DFT results

We ran transition-state theory on rev-vdW-DF2//r2SCAN+rVV10 (no better than guessing on published processes) on the initial uptake of triethylaluminium after the inhibitor (dimethylamino)trimethylsilane (100 Pa; a layer with a one-molecule gap in each cell wherever it stays, which leaves SiOCH with none) on bare Cu(111) versus methylated amorphous SiO2 (a model of SiOCH), with 2.8 Si-CH3 and 1.4 OH per nm² (precursor at 10 Pa) (remark: this method missed its lab check on sticking probabilities; first steps on ideal surfaces, not a film's selectivity; one patch of a glass that a learned potential made; the limits are for a further step that takes 1 s or no time; the slab may have a lower form; this approach missed its lab check on selectivity; uptake on Cu(111) may be too high) and found that its lower bound on the orders of magnitude by which uptake is faster on Cu(111) than on SiOCH at 150 °C is -2.9, its lower bound on the orders of magnitude by which uptake is faster on Cu(111) than on SiOCH at 250 °C is -3.2, its lower bound on the orders of magnitude by which uptake is faster on Cu(111) than on SiOCH at 350 °C is -2.9, its upper bound of log_10(r_Cu(111)/r_SiOCH), r = uptake rate, at 150 °C is 0.0, its upper bound of log_10(r_Cu(111)/r_SiOCH), r = uptake rate, at 250 °C is 0.2 and its upper bound of log_10(r_Cu(111)/r_SiOCH), r = uptake rate, at 350 °C is 0.7.